formula  symmetry  system  method  result
Sc3Zr2N4  C2/m  -  r2SCAN  line resistivity at 8 nm linewidth and 300 K (square cross-section, r2SCAN with any spin-orbit coupling correction) 59.8 micro-ohm cm; electron Drude lifetime τ_D at T = 300 K from r2SCAN, with spin–orbit correction if any 14.2 fs; phonon contribution to the resistivity at 77 K from Ziman's formula with the r2SCAN functional and any spin-orbit coupling (SOC) correction 2.75 micro-ohm cm; r2SCAN plasma energy including any spin-orbit correction 2.93 eV; relative increase in electron-phonon resistivity with temperature at 300 K in r²SCAN (spin-orbit correction included, if any) 0.455 % per K; ratio of worst-direction to best-direction resistivity in r2SCAN, after any SOC correction 1.28
BaPd2P2  I4/mmm  -  r2SCAN  line resistivity at 8 nm linewidth and 300 K (square cross-section, r2SCAN with any spin-orbit coupling correction) 58.6 micro-ohm cm; Drude scattering time τ at 300 K 2.81 fs; phonon contribution to the resistivity at 77 K from Ziman's formula with the r2SCAN functional and any spin-orbit coupling (SOC) correction 18.54 micro-ohm cm; unscreened plasma frequency ω_p from the r²SCAN functional 4.71 eV; relative increase in electron-phonon resistivity with temperature at 300 K in r²SCAN (spin-orbit correction included, if any) 0.340 % per K; ratio of worst-direction to best-direction resistivity in r2SCAN, after any SOC correction 2.40
Y5SiSe4  I4/m  -  r2SCAN  line resistivity at 8 nm linewidth and 300 K (square cross-section, r2SCAN with any spin-orbit coupling correction) 32.9 micro-ohm cm; Drude scattering time τ at 300 K 9.7 fs; phonon contribution to the resistivity at 77 K from Ziman's formula with the r2SCAN functional and any spin-orbit coupling (SOC) correction 3.90 micro-ohm cm; unscreened plasma frequency ω_p from the r²SCAN functional 4.62 eV; relative increase in electron-phonon resistivity with temperature at 300 K in r²SCAN (spin-orbit correction included, if any) 0.359 % per K; ratio of worst-direction to best-direction resistivity in r2SCAN, after any SOC correction 1.29
MoZn7  Fm-3m  -  r2SCAN  line resistivity at 8 nm linewidth and 300 K (square cross-section, r2SCAN with any spin-orbit coupling correction) 41.4 micro-ohm cm; electron Drude lifetime τ_D at T = 300 K from r2SCAN, with spin–orbit correction if any 14.5 fs; phonon contribution to the electrical resistivity at 77 K (Ziman formula) 2.81 micro-ohm cm; r2SCAN plasma energy including any spin-orbit correction 4.42 eV; relative increase in electron-phonon resistivity with temperature at 300 K in r²SCAN (spin-orbit correction included, if any) 0.359 % per K; ratio of worst-direction to best-direction resistivity in r2SCAN, after any SOC correction 1.00
LaCdAl  C2/m  -  r2SCAN  line resistivity at 8 nm linewidth and 300 K (square cross-section, r2SCAN with any spin-orbit coupling correction) 77.7 micro-ohm cm; Drude scattering time τ at 300 K 13.4 fs; phonon contribution to the resistivity at 77 K from Ziman's formula with the r2SCAN functional and any spin-orbit coupling (SOC) correction 10.94 micro-ohm cm; unscreened plasma frequency ω_p from the r²SCAN functional 2.48 eV; relative increase in electron-phonon resistivity with temperature at 300 K in r²SCAN (spin-orbit correction included, if any) 0.353 % per K; ratio of worst-direction to best-direction resistivity in r2SCAN, after any SOC correction 1.88
Zr6N  P-31m  -  r2SCAN  line resistivity at 8 nm linewidth and 300 K (square cross-section, r2SCAN with any spin-orbit coupling correction) 100.4 micro-ohm cm; electron Drude lifetime τ_D at T = 300 K from r2SCAN, with spin–orbit correction if any 8.9 fs; phonon contribution to the electrical resistivity at 77 K (Ziman formula) 13.98 micro-ohm cm; r2SCAN plasma energy including any spin-orbit correction 2.47 eV; relative increase in electron-phonon resistivity with temperature at 300 K in r²SCAN (spin-orbit correction included, if any) 0.364 % per K; ratio of worst-direction to best-direction resistivity in r2SCAN, after any SOC correction 1.24
V8Rh  R-3  spin-orbit: if heavy  r2SCAN  line resistivity at 8 nm linewidth and 300 K (square cross-section, r2SCAN with any spin-orbit coupling correction) 32.9 micro-ohm cm
Zr3C2N  P-3m1  -  r2SCAN  line resistivity at 8 nm linewidth and 300 K (square cross-section, r2SCAN with any spin-orbit coupling correction) 28.0 micro-ohm cm; electron Drude lifetime τ_D at T = 300 K from r2SCAN, with spin–orbit correction if any 15.1 fs; phonon contribution to the electrical resistivity at 77 K (Ziman formula) 0.70 micro-ohm cm; r2SCAN plasma energy including any spin-orbit correction 5.16 eV; relative increase in electron-phonon resistivity with temperature at 300 K in r²SCAN (spin-orbit correction included, if any) 0.496 % per K; ratio of worst-direction to best-direction resistivity in r2SCAN, after any SOC correction 1.72
Ti3InC2 MAX phase  -  -  r2SCAN  line resistivity at 8 nm linewidth and 300 K (square cross-section, r2SCAN with any spin-orbit coupling correction) 22.5 micro-ohm cm; electron Drude lifetime τ_D at T = 300 K from r2SCAN, with spin–orbit correction if any 28.6 fs; phonon contribution to the electrical resistivity at 77 K (Ziman formula) 1.28 micro-ohm cm; r2SCAN plasma energy including any spin-orbit correction 3.47 eV; relative increase in electron-phonon resistivity with temperature at 300 K in r²SCAN (spin-orbit correction included, if any) 0.441 % per K; ratio of worst-direction to best-direction resistivity in r2SCAN, after any SOC correction 3.92
Sc4P3Se  Cmmm  -  r2SCAN  line resistivity at 8 nm linewidth and 300 K (square cross-section, r2SCAN with any spin-orbit coupling correction) 30.4 micro-ohm cm; electron Drude lifetime τ_D at T = 300 K from r2SCAN, with spin–orbit correction if any 21.4 fs; phonon contribution to the resistivity at 77 K from Ziman's formula with the r2SCAN functional and any spin-orbit coupling (SOC) correction 1.22 micro-ohm cm; r2SCAN plasma energy including any spin-orbit correction 3.98 eV; relative increase in electron-phonon resistivity with temperature at 300 K in r²SCAN (spin-orbit correction included, if any) 0.406 % per K; ratio of the largest to the smallest principal resistivity 1.06
Sc5Se6  C2/m  -  r2SCAN  line resistivity at 8 nm linewidth and 300 K (square cross-section, r2SCAN with any spin-orbit coupling correction) 50.1 micro-ohm cm; Drude scattering time τ at 300 K 9.1 fs; phonon contribution to the resistivity at 77 K from Ziman's formula with the r2SCAN functional and any spin-orbit coupling (SOC) correction 4.94 micro-ohm cm; unscreened plasma frequency ω_p from the r²SCAN functional 3.91 eV; relative increase in electron-phonon resistivity with temperature at 300 K in r²SCAN (spin-orbit correction included, if any) 0.368 % per K; ratio of worst-direction to best-direction resistivity in r2SCAN, after any SOC correction 1.46
ScMg2Zn  I4/mmm  -  r2SCAN  line resistivity at 8 nm linewidth and 300 K (square cross-section, r2SCAN with any spin-orbit coupling correction) 30.9 micro-ohm cm; electron Drude lifetime τ_D at T = 300 K from r2SCAN, with spin–orbit correction if any 21.1 fs; phonon contribution to the resistivity at 77 K from Ziman's formula with the r2SCAN functional and any spin-orbit coupling (SOC) correction 2.30 micro-ohm cm; r2SCAN plasma energy including any spin-orbit correction 3.85 eV; relative increase in electron-phonon resistivity with temperature at 300 K in r²SCAN (spin-orbit correction included, if any) 0.368 % per K; ratio of the largest to the smallest principal resistivity 1.00
Ti3B4  Immm  -  r2SCAN  line resistivity at 8 nm linewidth and 300 K (square cross-section, r2SCAN with any spin-orbit coupling correction) 15.8 micro-ohm cm; electron Drude lifetime τ_D at T = 300 K from r2SCAN, with spin–orbit correction if any 22.7 fs; phonon contribution to the resistivity at 77 K from Ziman's formula with the r2SCAN functional and any spin-orbit coupling (SOC) correction 0.44 micro-ohm cm; r2SCAN plasma energy including any spin-orbit correction 4.07 eV; relative increase in electron-phonon resistivity with temperature at 300 K in r²SCAN (spin-orbit correction included, if any) 0.505 % per K; ratio of the largest to the smallest principal resistivity 2.27
Ti2ZnN  Cmcm  -  r2SCAN  line resistivity at 8 nm linewidth and 300 K (square cross-section, r2SCAN with any spin-orbit coupling correction) 47.6 micro-ohm cm; electron Drude lifetime τ_D at T = 300 K from r2SCAN, with spin–orbit correction if any 9.4 fs; phonon contribution to the electrical resistivity at 77 K (Ziman formula) 5.85 micro-ohm cm; r2SCAN plasma energy including any spin-orbit correction 3.09 eV; relative increase in electron-phonon resistivity with temperature at 300 K in r²SCAN (spin-orbit correction included, if any) 0.415 % per K; ratio of worst-direction to best-direction resistivity in r2SCAN, after any SOC correction 2.16
Y2NiIn8  P4/mmm  -  r2SCAN  line resistivity at 8 nm linewidth and 300 K (square cross-section, r2SCAN with any spin-orbit coupling correction) 28.4 micro-ohm cm; electron Drude lifetime τ_D at T = 300 K from r2SCAN, with spin–orbit correction if any 11.5 fs; phonon contribution to the resistivity at 77 K from Ziman's formula with the r2SCAN functional and any spin-orbit coupling (SOC) correction 3.41 micro-ohm cm; r2SCAN plasma energy including any spin-orbit correction 4.93 eV; relative increase in electron-phonon resistivity with temperature at 300 K in r²SCAN (spin-orbit correction included, if any) 0.348 % per K; ratio of worst-direction to best-direction resistivity in r2SCAN, after any SOC correction 2.27
SmNbB4  P6/mmm  -  r2SCAN  line resistivity at 8 nm linewidth and 300 K (square cross-section, r2SCAN with any spin-orbit coupling correction) 23.4 micro-ohm cm; electron Drude lifetime τ_D at T = 300 K from r2SCAN, with spin–orbit correction if any 30.4 fs; phonon contribution to the resistivity at 77 K from Ziman's formula with the r2SCAN functional and any spin-orbit coupling (SOC) correction 0.63 micro-ohm cm; r2SCAN plasma energy including any spin-orbit correction 4.39 eV; relative increase in electron-phonon resistivity with temperature at 300 K in r²SCAN (spin-orbit correction included, if any) 0.489 % per K; ratio of the largest to the smallest principal resistivity 1.96
VRu4Ga3  R-3m  spin-orbit: if heavy  r2SCAN  line resistivity at 8 nm linewidth and 300 K (square cross-section, r2SCAN with any spin-orbit coupling correction) 32.6 micro-ohm cm
B2 ZrZn  -  -  r2SCAN  line resistivity at 8 nm linewidth and 300 K (square cross-section, r2SCAN with any spin-orbit coupling correction) 93.5 micro-ohm cm; electron Drude lifetime τ_D at T = 300 K from r2SCAN, with spin–orbit correction if any 49.3 fs; phonon contribution to the resistivity at 77 K from Ziman's formula with the r2SCAN functional and any spin-orbit coupling (SOC) correction 5.11 micro-ohm cm; r2SCAN plasma energy including any spin-orbit correction 1.87 eV; relative increase in electron-phonon resistivity with temperature at 300 K in r²SCAN (spin-orbit correction included, if any) 0.353 % per K; ratio of worst-direction to best-direction resistivity in r2SCAN, after any SOC correction 1.00
rock salt indium monoarsenide  Fm-3m  -  r2SCAN  line resistivity at 8 nm linewidth and 300 K (square cross-section, r2SCAN with any spin-orbit coupling correction) 42.5 micro-ohm cm; electron Drude lifetime τ_D at T = 300 K from r2SCAN, with spin–orbit correction if any 3.1 fs; phonon contribution to the electrical resistivity at 77 K (Ziman formula) 7.11 micro-ohm cm; r2SCAN plasma energy including any spin-orbit correction 6.79 eV; relative increase in electron-phonon resistivity with temperature at 300 K in r²SCAN (spin-orbit correction included, if any) 0.344 % per K; ratio of worst-direction to best-direction resistivity in r2SCAN, after any SOC correction 1.00
Nd2Zn2Ga3  Cmcm  -  r2SCAN  line resistivity at 8 nm linewidth and 300 K (square cross-section, r2SCAN with any spin-orbit coupling correction) 48.3 micro-ohm cm; electron Drude lifetime τ_D at T = 300 K from r2SCAN, with spin–orbit correction if any 10.9 fs; phonon contribution to the resistivity at 77 K from Ziman's formula with the r2SCAN functional and any spin-orbit coupling (SOC) correction 10.12 micro-ohm cm; r2SCAN plasma energy including any spin-orbit correction 2.87 eV; relative increase in electron-phonon resistivity with temperature at 300 K in r²SCAN (spin-orbit correction included, if any) 0.350 % per K; ratio of worst-direction to best-direction resistivity in r2SCAN, after any SOC correction 3.43
Sc2CuSe  Cmcm  -  r2SCAN  line resistivity at 8 nm linewidth and 300 K (square cross-section, r2SCAN with any spin-orbit coupling correction) 38.8 micro-ohm cm; electron Drude lifetime τ_D at T = 300 K from r2SCAN, with spin–orbit correction if any 11.1 fs; phonon contribution to the resistivity at 77 K from Ziman's formula with the r2SCAN functional and any spin-orbit coupling (SOC) correction 7.43 micro-ohm cm; r2SCAN plasma energy including any spin-orbit correction 3.13 eV; relative increase in electron-phonon resistivity with temperature at 300 K in r²SCAN (spin-orbit correction included, if any) 0.359 % per K; ratio of worst-direction to best-direction resistivity in r2SCAN, after any SOC correction 4.27
V2CuC  P6_3/mmc  -  r2SCAN  line resistivity at 8 nm linewidth and 300 K (square cross-section, r2SCAN with any spin-orbit coupling correction) 36.6 micro-ohm cm; electron Drude lifetime τ_D at T = 300 K from r2SCAN, with spin–orbit correction if any 7.4 fs; phonon contribution to the resistivity at 77 K from Ziman's formula with the r2SCAN functional and any spin-orbit coupling (SOC) correction 5.25 micro-ohm cm; unscreened plasma frequency ω_p from the r²SCAN functional 4.13 eV; relative increase in electron-phonon resistivity with temperature at 300 K in r²SCAN (spin-orbit correction included, if any) 0.391 % per K; ratio of worst-direction to best-direction resistivity in r2SCAN, after any SOC correction 1.66
Ti3CuO  Cmcm  -  r2SCAN  line resistivity at 8 nm linewidth and 300 K (square cross-section, r2SCAN with any spin-orbit coupling correction) 53.2 micro-ohm cm; electron Drude lifetime τ_D at T = 300 K from r2SCAN, with spin–orbit correction if any 6.7 fs; phonon contribution to the resistivity at 77 K from Ziman's formula with the r2SCAN functional and any spin-orbit coupling (SOC) correction 13.38 micro-ohm cm; r2SCAN plasma energy including any spin-orbit correction 2.86 eV; relative increase in electron-phonon resistivity with temperature at 300 K in r²SCAN (spin-orbit correction included, if any) 0.373 % per K; ratio of the largest to the smallest principal resistivity 4.68
Ti6AlSi  P-6m2  -  r2SCAN  line resistivity at 8 nm linewidth and 300 K (square cross-section, r2SCAN with any spin-orbit coupling correction) 73.8 micro-ohm cm; electron Drude lifetime τ_D at T = 300 K from r2SCAN, with spin–orbit correction if any 8.8 fs; phonon contribution to the resistivity at 77 K from Ziman's formula with the r2SCAN functional and any spin-orbit coupling (SOC) correction 10.81 micro-ohm cm; r2SCAN plasma energy including any spin-orbit correction 2.47 eV; phonon-limited (1/ρ)(dρ/dT) at T = 300 K 0.381 % per K; ratio of worst-direction to best-direction resistivity in r2SCAN, after any SOC correction 2.18
La3S4  I4/mmm  -  r2SCAN  line resistivity at 8 nm linewidth and 300 K (square cross-section, r2SCAN with any spin-orbit coupling correction) 55.9 micro-ohm cm; electron Drude lifetime τ_D at T = 300 K from r2SCAN, with spin–orbit correction if any 14.2 fs; phonon contribution to the resistivity at 77 K from Ziman's formula with the r2SCAN functional and any spin-orbit coupling (SOC) correction 5.81 micro-ohm cm; r2SCAN plasma energy including any spin-orbit correction 3.01 eV; relative increase in electron-phonon resistivity with temperature at 300 K in r²SCAN (spin-orbit correction included, if any) 0.365 % per K; ratio of worst-direction to best-direction resistivity in r2SCAN, after any SOC correction 1.95
antiperovskite Ni3InN  -  -  r2SCAN  line resistivity at 8 nm linewidth and 300 K (square cross-section, r2SCAN with any spin-orbit coupling correction) 45.4 micro-ohm cm; electron Drude lifetime τ_D at T = 300 K from r2SCAN, with spin–orbit correction if any 20.8 fs; phonon contribution to the resistivity at 77 K from Ziman's formula with the r2SCAN functional and any spin-orbit coupling (SOC) correction 3.88 micro-ohm cm; r2SCAN plasma energy including any spin-orbit correction 3.03 eV; relative increase in electron-phonon resistivity with temperature at 300 K in r²SCAN (spin-orbit correction included, if any) 0.372 % per K; ratio of worst-direction to best-direction resistivity in r2SCAN, after any SOC correction 1.00
TiNb4Mo3  Pmmm  -  r2SCAN  line resistivity at 8 nm linewidth and 300 K (square cross-section, r2SCAN with any spin-orbit coupling correction) 21.1 micro-ohm cm; electron Drude lifetime τ_D at T = 300 K from r2SCAN, with spin–orbit correction if any 7.2 fs; phonon contribution to the resistivity at 77 K from Ziman's formula with the r2SCAN functional and any spin-orbit coupling (SOC) correction 2.64 micro-ohm cm; r2SCAN plasma energy including any spin-orbit correction 5.99 eV; relative increase in electron-phonon resistivity with temperature at 300 K in r²SCAN (spin-orbit correction included, if any) 0.368 % per K; ratio of worst-direction to best-direction resistivity in r2SCAN, after any SOC correction 1.91
Sc3Rh4Zn  R-3m  -  r2SCAN  line resistivity at 8 nm linewidth and 300 K (square cross-section, r2SCAN with any spin-orbit coupling correction) 27.3 micro-ohm cm; electron Drude lifetime τ_D at T = 300 K from r2SCAN, with spin–orbit correction if any 35.5 fs; phonon contribution to the resistivity at 77 K from Ziman's formula with the r2SCAN functional and any spin-orbit coupling (SOC) correction 0.97 micro-ohm cm; r2SCAN plasma energy including any spin-orbit correction 4.54 eV; phonon-limited (1/ρ)(dρ/dT) at T = 300 K 0.368 % per K; ratio of worst-direction to best-direction resistivity in r2SCAN, after any SOC correction 1.03
ZrNbC2  R-3m  -  r2SCAN  line resistivity at 8 nm linewidth and 300 K (square cross-section, r2SCAN with any spin-orbit coupling correction) 35.0 micro-ohm cm; electron Drude lifetime τ_D at T = 300 K from r2SCAN, with spin–orbit correction if any 6.7 fs; phonon contribution to the electrical resistivity at 77 K (Ziman formula) 2.07 micro-ohm cm; r2SCAN plasma energy including any spin-orbit correction 5.69 eV; relative increase in electron-phonon resistivity with temperature at 300 K in r²SCAN (spin-orbit correction included, if any) 0.450 % per K; ratio of worst-direction to best-direction resistivity in r2SCAN, after any SOC correction 1.19
SrCaZn  Pnma  spin-orbit: if heavy  r2SCAN  line resistivity at 8 nm linewidth and 300 K (square cross-section, r2SCAN with any spin-orbit coupling correction) 46.3 micro-ohm cm
CrB-type strontium monogermanide  -  -  r2SCAN  line resistivity at 8 nm linewidth and 300 K (square cross-section, r2SCAN with any spin-orbit coupling correction) 39.8 micro-ohm cm; electron Drude lifetime τ_D at T = 300 K from r2SCAN, with spin–orbit correction if any 19.7 fs; phonon contribution to the resistivity at 77 K from Ziman's formula with the r2SCAN functional and any spin-orbit coupling (SOC) correction 6.42 micro-ohm cm; r2SCAN plasma energy including any spin-orbit correction 2.61 eV; relative increase in electron-phonon resistivity with temperature at 300 K in r²SCAN (spin-orbit correction included, if any) 0.353 % per K; ratio of worst-direction to best-direction resistivity in r2SCAN, after any SOC correction 4.67
Zr3SiC  Cmcm  -  r2SCAN  line resistivity at 8 nm linewidth and 300 K (square cross-section, r2SCAN with any spin-orbit coupling correction) 25.7 micro-ohm cm; electron Drude lifetime τ_D at T = 300 K from r2SCAN, with spin–orbit correction if any 10.6 fs; phonon contribution to the resistivity at 77 K from Ziman's formula with the r2SCAN functional and any spin-orbit coupling (SOC) correction 3.57 micro-ohm cm; unscreened plasma frequency ω_p from the r²SCAN functional 3.81 eV; relative increase in electron-phonon resistivity with temperature at 300 K in r²SCAN (spin-orbit correction included, if any) 0.398 % per K; ratio of worst-direction to best-direction resistivity in r2SCAN, after any SOC correction 2.80